According to DFT (r2SCAN), a Si-on-Al substitution (Si(Al)) in ordered Ga0.125Al0.875N (space group Cm) (atomically ordered alloy, substitution at the 4b Wyckoff site, 4 neighbouring N atoms, average site–N distance 1.89 Å) (remark: this charge state isn't settled) has a Si–N nearest-neighbour bond length for charge 0 of 1.72 Å and an off-center displacement of Si (charge state 0) of 0.05 Å.